Q: What does PBEsol give for rhombohedral MnZnTe$_{2}$ in R3m (lattice fixed to that of CoZnTe$_{2}$)?
A: The mean distance to the nearest neighbour is 2.531 Å and the mean distance from the Mn site to its 4 nearest neighbours is 2.540 Å.

Task: estimate the PBE result for a sheet of Zr3S2Se4.
Answer: mean distance to the nearest neighbour 2.624 Å, height between the outermost atoms 3.231 Å, lattice constant a 3.758 Å, lattice constant b 19.49 Å and mean distance from the Zr site to its 6 nearest neighbours 2.658 Å

Task: estimate the PBEsol result for monoclinic GeSi$_{3}$O$_{8}$ in C2/m (+1% (100) biaxial strain, out-of-plane dimension fixed).
Answer: mean distance to the nearest neighbour 1.792 Å, shortest distance from Ge to its first shell of neighbours 1.874 Å and longest distance from Ge to its first shell of neighbours 1.911 Å

Q: What does PBE give for alpha-CaAlF5 in C2/c (+1.5% shear strain between [001] and [010])?
A: The mean distance to the nearest neighbour is 1.875 Å, the shortest distance from Al to its first shell of neighbours is 1.778 Å and the longest distance from Al to its first shell of neighbours is 1.901 Å.

Q: What does PBEsol give for monoclinic Na$_{2}$Be$_{2}$O$_{3}$ in P2$_{1}$/c (sheared by +1.12% between the [001] and [010] axes)?
A: The mean distance to the nearest neighbour is 1.800 Å, the shortest distance from Na to its first shell of neighbours is 2.190 Å and the longest distance from Na to its first shell of neighbours is 2.314 Å.

Task: estimate the PBE+D3(BJ) result for trigonal TiS$_{2}$ in P$\bar{3}$m1 (+2.4% (0001) biaxial strain, out-of-plane dimension fixed).
Answer: mean distance to the nearest neighbour 2.428 Å, shortest distance from S to its first shell of neighbours 2.428 Å and longest distance from S to its first shell of neighbours 2.428 Å

Task: estimate the r²SCAN result for TiRu3O8 in Immm (+1.6% biaxial strain in the (001) plane, other dimensions held).
Answer: mean distance to the nearest neighbour 1.961 Å, shortest distance from O to its first shell of neighbours 1.940 Å and longest distance from O to its first shell of neighbours 2.045 Å

Task: estimate the PBEsol result for an ultrathin sheet of HfZrBi$_{2}$ICl.
Answer: mean distance to the nearest neighbour 2.754 Å, height between the outermost atoms 4.383 Å, lattice constant a 6.757 Å, lattice constant b 7.708 Å and mean distance from the Bi site to its 3 nearest neighbours 2.994 Å

Task: estimate the PBEsol result for cubic TiOSe in F$\bar{4}$3m (lattice fixed to that of ZrOSe).
Answer: mean distance to the nearest neighbour 2.567 Å and mean distance from the Ti site to its 8 nearest neighbours 2.567 Å

Task: estimate the PBE result for Fe7Co in Cmmm (+1.2% shear strain between [010] and [001]).
Answer: mean distance to the nearest neighbour 2.457 Å, shortest distance from Co to its first shell of neighbours 2.451 Å and longest distance from Co to its first shell of neighbours 2.464 Å

Task: estimate the PBE result for HfW3S4O4 in Cmmm (on the lattice of HfTi3S4O4).
Answer: mean distance to the nearest neighbour 2.150 Å and mean distance from the W site to its first shell of neighbours 2.026 Å

Q: What does PBE give for HfZr3O8 in P-4m2 (+3% biaxial strain in the (001) plane, other dimensions held)?
A: The mean distance to the nearest neighbour is 2.102 Å, the shortest distance from Hf to its first shell of neighbours is 2.095 Å and the longest distance from Hf to its first shell of neighbours is 2.095 Å.

Q: What does PBE+D3(BJ) give for CdI2-type HfS$_{2}$ (sheared by +1.5% between the [1$\bar{1}$00] and [0001] axes)?
A: The mean distance to the nearest neighbour is 2.535 Å, the shortest distance from S to its first shell of neighbours is 2.535 Å and the longest distance from S to its first shell of neighbours is 2.537 Å.

Task: estimate the PBEsol result for cubic Cu$_{2}$AuAl in F$\bar{4}$3m (lattice fixed to that of Cu$_{2}$AuSn).
Answer: mean distance to the nearest neighbour 2.733 Å and mean distance from the Al site to its 8 nearest neighbours 2.733 Å

Q: What does PBEsol give for orthorhombic TiSnS$_{4}$ in Imma (lattice fixed to that of TiSnSe$_{4}$)?
A: The mean distance to the nearest neighbour is 2.488 Å and the mean distance from the S site to its 3 nearest neighbours is 2.542 Å.

Q: What does PBE give for Bi-IV (sheared by +5.4% between the [010] and [100] axes)?
A: The mean distance to the nearest neighbour is 3.309 Å, the shortest distance from Bi to its first shell of neighbours is 3.298 Å and the longest distance from Bi to its first shell of neighbours is 3.917 Å.

Task: estimate the r2SCAN+D3(BJ) result for trigonal Nb$_{2}$Mo$_{2}$S$_{5}$Se$_{3}$ in P3m1 (+2.4% (0001) biaxial strain, out-of-plane dimension fixed).
Answer: mean distance to the nearest neighbour 2.499 Å, shortest distance from S to its first shell of neighbours 2.454 Å and longest distance from S to its first shell of neighbours 2.462 Å

Task: estimate the LDA result for Tl5Bi3 in I4/mcm (+1.5% uniaxial strain along [100], other dimensions held).
Answer: mean distance to the nearest neighbour 3.249 Å, shortest distance from Tl to its first shell of neighbours 3.189 Å and longest distance from Tl to its first shell of neighbours 3.893 Å

Q: What does PBEsol give for perovskite-type RbNbO3 in Amm2 (+2% biaxial strain in the (001) plane, other dimensions held)?
A: The mean distance to the nearest neighbour is 2.085 Å, the shortest distance from Nb to its first shell of neighbours is 1.860 Å and the longest distance from Nb to its first shell of neighbours is 2.297 Å.

Q: What does PBE give for calcite-type ScBO$_{3}$ in R$\bar{3}$c (+3.6% (0001) biaxial strain, out-of-plane dimension fixed)?
A: The mean distance to the nearest neighbour is 1.565 Å, the shortest distance from B to its first shell of neighbours is 1.404 Å and the longest distance from B to its first shell of neighbours is 1.404 Å.

Task: estimate the r²SCAN result for orthorhombic AlBAs$_{2}$ in I2$_{1}$2$_{1}$2$_{1}$ ([001] axis strained by -3%, remaining dimensions unchanged).
Answer: mean distance to the nearest neighbour 2.180 Å, shortest distance from As to its first shell of neighbours 2.101 Å and longest distance from As to its first shell of neighbours 2.121 Å

Task: estimate the PBE result for tetragonal Si$_{2}$C$_{3}$ in I$\bar{4}$m2 (sheared by +3.6% between the [110] and [001] axes).
Answer: mean distance to the nearest neighbour 1.800 Å, shortest distance from C to its first shell of neighbours 1.677 Å and longest distance from C to its first shell of neighbours 1.883 Å

Q: What does PBEsol give for an ultrathin sheet of Bi$_{2}$Te$_{3}$ (biaxially strained in plane by +1%)?
A: The mean distance to the nearest neighbour is 3.089 Å, the height between the outermost atoms is 7.426 Å, the shortest distance from Te to its first shell of neighbours is 3.052 Å and the longest distance from Te to its first shell of neighbours is 3.237 Å.

Q: What does PBE give for tetragonal ZnMgO$_{2}$ in P4/nmm (lattice fixed to that of SnMgO$_{2}$)?
A: The mean distance to the nearest neighbour is 2.076 Å and the mean distance from the Zn site to its 5 nearest neighbours is 2.189 Å.